DFT results

When a cubic HfO2 (111) slab model (space group P-43m, 5 cation layers, no substrate) (double-sided H2O adsorption, 4 per side per 44 Å² cell) is calculated with LDA on r²SCAN+rVV10 geometries (remark: the same calculation in r2SCAN+rVV10 missed its lab check; the film left that phase as it relaxed, and what it became depends on the search; the bare film was held to its symmetry), the energy change from the bare film (per H2O taken up, negative if favorable) is -1.435 eV.
We ran r²SCAN on r²SCAN+rVV10 geometries on a substrate-free Hf0.5Zr0.5O2 film 2 cation layers thick, cut parallel to the (110) plane of the tetragonal P42/nmc crystal (indexed using lattice parameters 3.6, 3.6 and 5.2 Å, Hf planes alternating with Zr planes, 2 exchange(s) of type O → 2 F per 26 Å² on each of the two surfaces) (remark: not checked against measurements; the film left that phase as it relaxed, and what it became depends on the search; the bare film was held to its symmetry) and found that its energy change from the bare film (per O replaced by 2 F, taking up HF and giving off H2O, negative if favorable) is -3.814 eV.
We ran one-shot HSE06 on r²SCAN+rVV10 orbitals and geometries on a cubic ZrO2 (111) slab model (space group P-43m, 5 cation layers, no substrate) (double-sided H2O adsorption, 4 per side per 45 Å² cell) (remark: the same calculation in r2SCAN+rVV10 missed its lab check; the film left that phase as it relaxed, and what it became depends on the search; the bare film was held to its symmetry) and found that its energy change from the bare film (per H2O taken up, negative if favorable) is -0.976 eV.